{"compound": "hexagonal gallium(III) nitride", "system": "Zn–Mn complex (Zn_Ga–Mn_Ga), charge -1, spin 2, about Cs symmetry, nucleus: Mn with 4 N at 1.89 to 2.01 Å, part of the defect and with the most spin", "method": "HSE06", "remark": "not checked against measurements; the sign means little, as η is near 1", "C_Q(⁵⁵Mn) [MHz]": 47.6, "quadrupolar asymmetry parameter η_Q": 0.99}